First-principles data

wurtzite GaN (P63mc), S on N's site next to a vacancy of Ga, charge -2, Cs symmetry, local vibrational mode: the highest of 4, mainly a stretch of Ga-S, in a phonon gap
functional: PBEsol at r²SCAN's lattice
remark: its lab check passed, but had no case like this
harmonic wavenumber: 386 cm-1

1 ML H(fcc)/Ru(0001), F atom (in ClF; bonded to Cl) of reacted ClF3 (split into ClF2 (on Ru) and F (on Ru)), at a coverage of 0.99/nm²
functional: RPBE ΔSCF on r²SCAN+rVV10 geometries
remark: not checked against measurements; other products may be lower
core-level F 1s binding-energy shift (relative to F bonded to Cl in gaseous ClF3, a mean over 3 such atoms, after adding the adsorbate-free surface's work function): -4.95 eV

pristine monoclinic ZrO₂(-111), C atom (bonded to 3 H and N; C-N 1.45 Å; one of 7 alike) of intact adsorbed Zr(NMe2)4, at a coverage of 0.75/nm²
functional: HSE06 ΔSCF on r²SCAN+rVV10 geometries
remark: its lab check passed, but had no case like this; at best metastable, as a reacted form is lower
core-level C 1s binding energy (from the vacuum level of the adsorbate-free surface, calibrated to one measured line): 290.46 eV

monoclinic hafnium oxide, zirconium-vacancy pair (Zr_{Hf}–V_{O}), charge +1, spin 1/2, on the O site with 3 Hf at a mean 2.08 Å, about C1 symmetry, nucleus: Hf with 6 O at 2.03 to 2.16 Å, 4.1 Å from the atom with the most spin
functional: PBEsol on HSE06 geometries
net spin on the atom (in its Voronoi cell): 0.167 electrons

otherwise clean AlSb(110) surface, reaction CH3* + H* → CH4(g) (recombinative desorption) at two top atoms that face each other across a trough (Al-CH3 and Sb-H), surface cell area 1.61 nm²
functional: HSE06-D3(BJ)//r²SCAN+rVV10
remark: not checked against measurements
reaction energy (to the separated products): -0.46 eV
reaction energy (to the adsorbed products, before desorption): -0.70 eV
desorption energy of the gaseous product: 0.24 eV

nickel monosilicide (Pnma), Ag randomly substituted for Ni, 6.2 defects per 100 lattice sites, i.e. 12% of the Ni sublattice
functional: DFT (PBEsol)
density of states at the Fermi level: 0.31 states/(eV atom)

Zn₂SnO₄ (P₄₁₂₂) with 3.12% of the O sites occupied by H (1.5×10²¹ cm⁻³), neutral charge state, periodic dopant images, 3 Zn and 1 Sn nearest neighbours, cell held at the pristine r2SCAN lattice, site symmetry 1, SOC neglected
functional: r2SCAN meta-GGA
remark: the same calculation in HSE06 missed its lab check
rise of the absorption edge (undoped host with as many electrons in rigid bands): 1.375 eV
optical effective mass (undoped host with as many electrons in rigid bands): 0.471 m_e
unscreened plasma energy (undoped host with as many electrons in rigid bands): 2.13 eV

Cu substituting for Si at the coincidence interface of tetragonal MoSi2(110) with N-terminated TiN(111), one solute atom per 0.71 nm², matched at 4:9 surface cells, rotated by 0.1°, TiN strained by 0.9% and 0.6%
functional: RPBE
remark: not checked against measurements; an idealized interface, with no sites tried inside the TiN; the solute relaxes over 1 Å off that site
segregation energy from a substitutional site in bulk MoSi2 (negative if bound) (most stable site): -0.29 eV

amorphous Ga-Zn oxide (Ga:Zn = 5:1), Ga atom (with a share of the trapped electrons; neighbours O at 1.90, 1.90 and 1.95 Å; nearest metal Ga at 2.56 Å; 1.46 Å from the defect) at an O vacancy with one H 2.9 Å away (charge -1; as H on metal; the missing O was bonded to 3 Ga; the metals nearest to the vacant site are Ga at 1.5 Å, Ga at 1.6 Å, Ga at 2.1 Å, Ga at 3.1 Å and Ga at 3.5 Å)
functional: LAK ΔSCF on r²SCAN geometries
remark: not checked against measurements; a learned potential made the glass; metals trap two of the electrons; without the cell's charged background, about 0.2 eV higher per unit of positive charge
core-level Ga 2p binding-energy shift (relative to its element's mean in the defect-free film): -0.37 eV

a-InGaZnO₄ (low density, 5.53 g/cc), O atom (neighbours In at 2.05 Å (which has 5 O), In at 2.08 Å (5 O), In at 2.13 Å (6 O); 2.53 Å from the defect) at an O vacancy with one H 2.7 Å away (charge -1; as H on metal; the missing O was bonded to 1 Ga and 2 Zn; the metals nearest to the vacant site are Ga at 1.4 Å, Zn at 1.8 Å, Ga at 2.9 Å, Zn at 3.4 Å and Ga at 3.7 Å)
functional: r2SCAN meta-GGA
remark: not checked against measurements; a learned potential made the glass; metals trap two of the electrons, and in HSE06 such forms are almost never as stable as charge +1; without the cell's charged background, about 0.2 eV higher per unit of positive charge; with the core hole its sign may differ
initial-state O 1s binding-energy shift (relative to its element's mean in the defect-free film): -0.38 eV
initial-state O 1s binding-energy shift (relative to the same atom without the defect): -0.94 eV

zinc-blende SiGe (F-43m), Ag on Si's site, an ordered alloy, charge 0, spin 1/2, about Cs symmetry, nucleus: Si with 4 Ge at 2.40 to 2.42 Å, 2.4 Å from the atom with the most spin, mean of 2 alike
functional: r²SCAN on HSE06 geometries
remark: not the lowest state that a search found; not HSE06's ground state; may be spin-contaminated; sensitive to the k-mesh
net spin on the atom (in its Voronoi cell): -0.009 electrons

monoclinic ZrO2(010) between TiN(001) electrodes with 5.5 more O per nm², O atom (bonded to 3 Zr at 2.10 to 2.26 Å and 1 Y at 2.25 Å; bonded to the added Y; 4.5 Å into the monoclinic ZrO2(010) from the electrode's outer plane) at Y on Zr's site (2.9 Å into the monoclinic ZrO2(010) from the electrode's outer plane) in a stack
functional: r²SCAN ΔSCF
remark: atoms' shifts narrowly missed their lab check; one small model of the interface; the shift's zero is unsure by a few tenths of an eV
core-level O 1s binding-energy shift (relative to the mean line 3 to 5.5 Å from the metal in the monoclinic ZrO2(010) without the defect): 0.20 eV

tetragonal PbTiO3 (P4mm), Pt on Ti's site
functional: r²SCAN with HSE06 band edges
remark: a further charge may be stable
highest stable charge: 1 e
lowest stable charge: -4 e

HfO₂/SiO₂ stack on Si(110), Si dangling bond (backed by three Si, a centre of the Pb family) with added H near the interface, 0.6 Å deep in Si, interface 4, bottom Si(110)/SiO₂ interface
functional: r2SCAN meta-GGA
remark: one site in one model; this method missed its lab check
Si-H bond length (charge state 0): 1.495 Å
harmonic Si-H stretch wavenumber (charge state 0): 2146 cm-1
anharmonic Si-H stretch wavenumber (charge state 0): 2075 cm-1
harmonic Si-D stretch wavenumber (charge state 0): 1544 cm-1
anharmonic Si-D stretch wavenumber (charge state 0): 1507 cm-1

boron nitride (F-43m), boron self-interstitial (Bᵢ), overall spin moment 0 μB when the defect charge is +1, 1 μB when it is 0, metastable arrangement when it is +1
functional: HSE06 hybrid DFT
remark: such energies were too low in their lab check
vertical emission energy if radiative (electron capture at charge +1): 0.63 eV
vertical photoionization energy (electron release from charge 0): 4.05 eV
vertical emission energy if radiative (hole capture at charge 0): 1.74 eV
vertical photoionization energy (hole release from charge +1): 5.15 eV

Ru(CH3C(CH)C(CH2)CH3) adsorbed on Ru/Si-terminated CsCl-type RuSi(110) precovered with 14.4 Si per nm², 0.97 nm² surface supercell
functional: r²SCAN+rVV10//rev-vdW-DF2
remark: the same calculation in rev-vdW-DF2 missed its lab check on clean surfaces; the surface itself rearranges; an adsorbed state may be short-lived
formation energy (against Ru(s), CH4(g) and H2(g)): 5.05 eV

bixbyite yttrium oxide, silicon-hydrogen pair (Si_{Y}–Hᵢ), charge +2, C1 symmetry, local vibrational mode: the 3rd highest of 7, a bend or wag of H across its bond to O
functional: r2SCAN meta-GGA
share of the mode's kinetic energy (on the defect's H): 0.94
share of the mode's kinetic energy (on an O 0.99 Å from the defect's H): 0.04
angle of the motion from a ⟨110⟩ direction (for the defect's H): 4 degrees

a-Ga-Zn-O (cation ratio Ga:Zn = 2:1), O atom (bonded to 2 Ga and 1 Zn; 2.92 Å from the defect) at an O vacancy holding one H (charge +1; as H on metal; the missing O was bonded to 3 Ga; nearest metals Ga at 1.6 Å, Ga at 2.2 Å, Ga at 2.7 Å, Zn at 3.2 Å and Ga at 3.5 Å)
functional: HSE06 on r²SCAN geometries
remark: such values missed their lab check; a learned potential made the glass
quadrupole coupling C_Q of ¹⁷O: 5.11 MHz

a single In adatom at a close-packed step of Cu(100)
functional: r²SCAN+rVV10
energy at the step's foot relative to the terrace: -0.402 eV

O vacancy with added N near the amorphous Al₂O₃/amorphous InGaZnO₄ interface, z = 6.6 Å into amorphous InGaZnO₄, with z = 0 at interface 2
functional: r2SCAN meta-GGA
remark: one site in one model; a metastable level in HSE06; the glass itself may hold the carrier; the defect moves or rebonds away from this site; includes a wider rearrangement of the stack; an unsure charge correction; its depth differs with its charge; the same calculation in HSE06 missed its lab check
transition level above valence band of amorphous InGaZnO4 (+3/+2): 1.26 eV

AlH2Cp adsorbed on Al-terminated NiAl(100)
functional: detailed balance with unit sticking on r²SCAN+rVV10//rev-vdW-DF2
remark: the same calculation in rev-vdW-DF2 missed its lab check on binding energies; an adsorbate's ring lies on the surface, and has nearly left its metal
log10 of the desorption rate constant in s⁻¹ (200 °C): -19.9
log10 of the desorption rate constant in s⁻¹ (300 °C): -12.9
log10 of the desorption rate constant in s⁻¹ (400 °C): -8.0

surface reaction SiH₃N(C(CH₃)(NCH₃))(CH₃)(ads) → Me-amd(ads) + SiH₃(ads) on Co(0001), Me-amd: N,N'-dimethylacetamidinate
functional: rev-vdW-DF2
remark: this method missed its lab check; it probably has a faster way to split; only an estimate, as no saddle converged; a reactant or product has no intact minimum
energy of the transition state relative to the gas-phase reactant: -0.31 eV

4H-silicon carbide (P6₃mc), phosphorus-titanium pair (P_{C}–Ti_{Si}), 4H polytype, charge +1, C3v symmetry, atom: the defect's P, with 3 Si and 1 Ti as neighbours
functional: HSE06 at r²SCAN's lattice
single-atom (Einstein) wavenumber (stiffest axis, with all other atoms held): 454 cm-1

Si vacancy with added 4 H near the interface of SiO2 on the polar faces of 4H-SiC, 0.7 Å deep in 4H-SiC, interface 1, Si-face (0001) 4H-SiC/SiO₂
functional: HISS
remark: one site in one model; the defect moves or rebonds away from this site; includes a wider rearrangement of the stack; not checked against measurements
binding energy (positive if bound) relative to 4 free H atoms (charge 0 before and after): 16.14 eV
binding energy (positive if bound) relative to 4 free H atoms (Fermi level at the VBM of 4H-SiC): 12.07 eV
binding energy (positive if bound) relative to 4 free H atoms (Fermi level at mid-gap of 4H-SiC): 15.29 eV